## Rb<sub>2</sub>LiAsO<sub>4</sub> (P2<sub>1</sub>, No. 4), substitutional barium on the rubidium site (7-fold site), substitution level 1/8
DFT-HSE06 results
theoretical largest energy gap near the Fermi level: 2.480 eV
theoretical ε(lowest unoccupied) − ε(highest occupied): 1.693 eV
M<sub>tot</sub> per cell: 1 μ_B
maximum local spin moment: 0.236 μ_B

## NbSn(0 0 1) surface (Cmcm, No. 63), film thickness 17.7 Å
r2SCAN+D3(BJ) results
electronic density of states near the Fermi level (within about 0.2 eV): 0.499 states/eV per atom

## PdNi4, (100) film, about 7 Å thick ({211} on the underlying cubic axes), with Fe for the outermost Ni
N12 results
magnetization M: 1.0 μ_B/atom

## Sr<sub>2</sub>Zn<sub>7</sub>In (P-4m2, No. 115), neutral vacant zinc site (site 1 of 5), vs. pure elements, 30 atoms/cell
r2SCAN+D4 results
E<sub>form</sub>: 1.0 eV

## In2AlSb3 (Pmmn), (100) surface, 12.5 Å film
DFT (LDA) results
remark: doubtful: it includes the strain energy of another functional's geometry
E<sub>surf</sub>: 0.6 J m-2

## Sr<sub>2</sub>Cu, (110) surface slab, t ≈ 8 Å, outermost Cu atoms replaced with Au
DFT-r2SCAN results
electronic density of states near the Fermi level (within about 0.2 eV): 0.997 states/eV per atom

## AuAl (Pnma), (010) surface, 5.3 Å film
DFT-r2SCAN results
work function φ: 4.2 eV

## Ca<sub>3</sub>Ga<sub>4</sub>Al<sub>2</sub> (C2/m, No. 12), neutral carbon in an interstitial position, supercell of 27 atoms
DFT-r2SCAN results
electronic density of states near the Fermi level (within about 0.4 eV): 0.347 states/eV per atom

## HfCu<sub>4</sub>Zn<sub>4</sub>(1 0 0) surface (I4/mmm, No. 139), film thickness 4.2 Å
DFT-r2SCAN results
mean distance to the closest neighbouring atom: 2.600 Å
slab thickness d between the centres of the outermost atoms: 2.840 Å
min. internuclear distance: 2.577 Å

## RhPtNiAl<sub>3</sub> (P4mm, No. 99)
DFT-r2SCAN results
electronic density of states near the Fermi level (within about 0.2 eV): 0.345 states/eV per atom

## CoPO4 (Pnma), As substituting for P, 25% As
r2SCANh results
remark: not the ground state; doubtful
theoretical largest energy gap near the Fermi level: 0.438 eV

## In<sub>2</sub>Te(0 1 0) surface (Cmcm, No. 63), film thickness 6.5 Å
r2SCAN+SOC results
electronic density of states near the Fermi level (within about 0.2 eV): 0.343 states/eV per atom